Computed values

formula & case & method & remark & result \\
\hline
α-cristobalite SiO2(101) with 4.9 single silanols per nm² & band of the O-H stretch of hydrogen-bonded OH bonded to Si (one mode per cell) at the reacting site before the step O-HfCl3* + NH3 → O-HfCl2(NH2)* + HCl (earlier: HfCl4 binds at O-H and loses Cl as HCl), 1.6 nm² cell & r²SCAN+rVV10 & - & average bond length for the stretching mode 0.969 angstrom; k∥ (Cartesian, interatomic, along the bond) 45.3 eV/Å²; HB length (H...Cl) 2.26 angstrom \\
tetragonal (P42/nmc) ZrO2 with Gd on 12.5% of the cation sites and compensating vacancies on 3.12% of the O sites & clamped to the polar phase's (001) plane at +2% biaxial strain, in its own lowest orientation, one quasi-random Zr28Gd4O62 cell & LDA & not checked against measurements; the tetragonal cell is distorted, and is tetragonal only on average & tr(ε∞)/3 5.23 \\